PbPt₂O₄ (No. 2) was studied in r²SCAN (remark: metallic, and in good metals electrons carry most of the heat), where its B/G ratio equals 1.84, its longitudinal wave velocity equals 3.93 km/s, its transverse sound velocity equals 2.21 km/s, its average elastic wave velocity vm equals 2.46 km/s, its Debye temperature equals 308 K and its minimum phonon thermal conductivity equals 0.83 W m-1 K-1.
ZnSnSbAs (Cc) was studied in r2SCAN+rVV10, where its B/G ratio equals 1.84, its longitudinal wave velocity equals 4.16 km/s, its transverse sound velocity equals 2.33 km/s, its average elastic wave velocity vm equals 2.60 km/s, its Debye temperature equals 255 K and its minimum phonon thermal conductivity equals 0.53 W m-1 K-1.
DyWO₄Cl (No. 12) was studied in r²SCAN, where its B/G ratio equals 4.02, its longitudinal wave velocity equals 4.18 km/s, its transverse sound velocity equals 1.81 km/s, its average elastic wave velocity vm equals 2.04 km/s, its Debye temperature equals 235 K and its minimum phonon thermal conductivity equals 0.65 W m-1 K-1.
Within r2SCAN+U, Mn₃O₂F₄ (No. 136) is found to have a B/G ratio of 2.61, a longitudinal wave velocity of 6.09 km/s, a transverse sound velocity of 3.07 km/s, an average elastic wave velocity vm of 3.44 km/s, a Debye temperature of 449 K and a minimum phonon thermal conductivity of 1.3 W m-1 K-1.
Within r²SCAN, Ti₅Nb₂Mo₅ (No. 12) (remark: metallic, and in good metals electrons carry most of the heat) is found to have a B/G ratio of 3.38, a longitudinal wave velocity of 5.72 km/s, a transverse sound velocity of 2.64 km/s, an average elastic wave velocity vm of 2.97 km/s, a Debye temperature of 349 K and a minimum phonon thermal conductivity of 0.95 W m-1 K-1.
Within r²SCAN, Cu5ZnGa2 (I4/mmm) (remark: metallic, and in good metals electrons carry most of the heat) is found to have a B/G ratio of 4.04, a longitudinal wave velocity of 4.61 km/s, a transverse sound velocity of 1.99 km/s, an average elastic wave velocity vm of 2.25 km/s, a Debye temperature of 289 K and a minimum phonon thermal conductivity of 0.89 W m-1 K-1.
Sc2IrCuAl4 (Amm2) was studied in r²SCAN (remark: metallic, and in good metals electrons carry most of the heat), where its B/G ratio equals 1.69, its longitudinal wave velocity equals 6.08 km/s, its transverse sound velocity equals 3.50 km/s, its average elastic wave velocity vm equals 3.89 km/s, its Debye temperature equals 452 K and its minimum phonon thermal conductivity equals 1.1 W m-1 K-1.
ZrIrSi₂ (No. 63) was studied in r²SCAN (remark: metallic, and in good metals electrons carry most of the heat), where its B/G ratio equals 3.71, its longitudinal wave velocity equals 5.24 km/s, its transverse sound velocity equals 2.33 km/s, its average elastic wave velocity vm equals 2.63 km/s, its Debye temperature equals 310 K and its minimum phonon thermal conductivity equals 0.86 W m-1 K-1.
MgIrGa (No. 24) was studied in r²SCAN (remark: metallic, and in good metals electrons carry most of the heat), where its B/G ratio equals 2.14, its longitudinal wave velocity equals 4.76 km/s, its transverse sound velocity equals 2.55 km/s, its average elastic wave velocity vm equals 2.85 km/s, its Debye temperature equals 337 K and its minimum phonon thermal conductivity equals 0.87 W m-1 K-1.
Within r²SCAN, Y₅Ga₂Ge (No. 140) (remark: metallic, and in good metals electrons carry most of the heat) is found to have a B/G ratio of 1.84, a longitudinal wave velocity of 4.54 km/s, a transverse sound velocity of 2.55 km/s, an average elastic wave velocity vm of 2.84 km/s, a Debye temperature of 287 K and a minimum phonon thermal conductivity of 0.62 W m-1 K-1.
Mn2Co (Imma) was studied in r²SCAN (remark: metallic, and in good metals electrons carry most of the heat), where its B/G ratio equals 1.45, its longitudinal wave velocity equals 5.65 km/s, its transverse sound velocity equals 3.39 km/s, its average elastic wave velocity vm equals 3.75 km/s, its Debye temperature equals 480 K and its minimum phonon thermal conductivity equals 1.3 W m-1 K-1.
ZrTeS (R3m) was studied in r2SCAN+rVV10, where its B/G ratio equals 1.91, its longitudinal wave velocity equals 3.19 km/s, its transverse sound velocity equals 1.77 km/s, its average elastic wave velocity vm equals 1.97 km/s, its Debye temperature equals 194 K and its minimum phonon thermal conductivity equals 0.41 W m-1 K-1.
Within r2SCAN+U, ZnMnSiO₄ (No. 63) is found to have a B/G ratio of 2.63, a longitudinal wave velocity of 7.07 km/s, a transverse sound velocity of 3.55 km/s, an average elastic wave velocity vm of 3.98 km/s, a Debye temperature of 534 K and a minimum phonon thermal conductivity of 1.6 W m-1 K-1.
La₄Pd₃Au₅ (No. 6) was studied in r²SCAN (remark: metallic, and in good metals electrons carry most of the heat), where its B/G ratio equals 4.14, its longitudinal wave velocity equals 3.15 km/s, its transverse sound velocity equals 1.35 km/s, its average elastic wave velocity vm equals 1.52 km/s, its Debye temperature equals 160 K and its minimum phonon thermal conductivity equals 0.40 W m-1 K-1.
AgGaCr4Se8 (F-43m) was studied in r²SCAN, where its B/G ratio equals 2.45, its longitudinal wave velocity equals 4.53 km/s, its transverse sound velocity equals 2.33 km/s, its average elastic wave velocity vm equals 2.61 km/s, its Debye temperature equals 279 K and its minimum phonon thermal conductivity equals 0.66 W m-1 K-1.
Within r2SCAN+rVV10, SbS2 (C2/m) is found to have a B/G ratio of 1.60, a longitudinal wave velocity of 3.75 km/s, a transverse sound velocity of 2.19 km/s, an average elastic wave velocity vm of 2.43 km/s, a Debye temperature of 253 K and a minimum phonon thermal conductivity of 0.56 W m-1 K-1.